Crystal	Space group	Theory	E_f [eV/atom]
Ti6ZrGe4	R-3m	r2SCAN	-0.7